Calculated properties

According to TASK, AgInSe$_{2}$O$_{8}$ (C2/m) has a CBM effective mass of 0.48 mₑ. According to DFT (r2SCAN), CuAg$_{2}$C$_{3}$N$_{3}$S$_{3}$ (Cm) ((001)-plane biaxial strain: +3.6%) has a lowest zone-centre optic mode frequency (negative when imaginary) of 30.25 cm⁻¹, a mean electronic dielectric constant ε$_{∞}$ of 3.585 and a mean long-wavelength refractive index of 1.893.